Simulation summary

Q: What does harmonic transition-state theory on optB88-vdW//rev-vdW-DF2 give for the reaction RuF* → Ru* + F* on Ru(0001) precovered with 7.9 SiF per nm² (1.02 nm² cell) (remark: the same calculation in rev-vdW-DF2 missed its lab check on clean surfaces' barriers; the layer has a lower arrangement that the search missed; the barrier may be too high, as the path starts above the reactants' lowest state; counts from the reactant's rearranged layer; the top may be too high, as its layer is in a higher form than the reactant's; the search may have missed a lower arrangement of the layer; a lower path, on which other bonds change too, may exist)?
A: The log10 of the backward rate constant in s⁻¹ (300 °C, per site at unit coverages) is -3.4.

Q: What does harmonic transition-state theory on optB88-vdW//rev-vdW-DF2 give for the reaction H2* → 2 H* on Rh(111) precovered with 1.3 acac per nm² (1.57 nm² cell, acac: acetylacetonate) (remark: the same calculation in rev-vdW-DF2 missed its lab check on clean surfaces' barriers)?
A: The log10 of the backward rate constant in s⁻¹ (300 °C, per site at unit coverages) is 9.0 and the log10 of the reaction probability per collision from the gas (300 °C, if the layer doesn't block it) is 0.0.

Task: estimate the harmonic transition-state theory on rev-vdW-DF2 result for SiBr(ads) → Br(ads) + Si(ads) on Mo(110) with 14.3 Si atoms per nm² preadsorbed (1.12 nm² surface supercell) (remark: this method missed its lab check on clean surfaces' barriers; the surface itself rearranges; the layer rearranges into a higher form than its reference, and a lower one may exist; a lower path, on which other bonds change too, may exist).
Answer: log10 of the backward rate constant in s⁻¹ (300 °C, per site at unit coverages) 5.2

Q: What does harmonic transition-state theory on r2SCAN+rVV10//rev-vdW-DF2 give for dissociation of adsorbed HCN into CN* and H* on Si-terminated t-MoSi2(112) (tetragonal) (remark: the same calculation in rev-vdW-DF2 missed its lab check on barriers)?
A: The log10 of the backward rate constant in s⁻¹ (300 °C, per site at unit coverages) is 1.8 and the log10 of the reaction probability per collision from the gas (300 °C) is 0.0.

Q: What does harmonic transition-state theory on rev-vdW-DF2 give for the reaction Si2H6* → 2 SiH3* on Si-terminated C54-TiSi2(111) precovered with 3.7 N(CH3)2 per nm² (1.36 nm² surface supercell) (remark: this method missed its lab check on clean surfaces' barriers; the layer rearranges into a higher form than its reference, and a lower one may exist)?
A: The log10 of the backward rate constant in s⁻¹ (300 °C, per site at unit coverages) is 5.9 and the log10 of the reaction probability per collision from the gas (300 °C, if the layer doesn't block it) is -8.4.

Task: estimate the harmonic transition-state theory on RPBE//rev-vdW-DF2 result for the formation of Al(N(CH3)2)2Cl* and CoCl* from Al(N(CH3)2)2* and CoCl2* on the Al/Co termination of CoAl(110) (remark: the program warned about an electronic state).
Answer: log10 of the backward rate constant in s⁻¹ (300 °C, per site at unit coverages) 2.0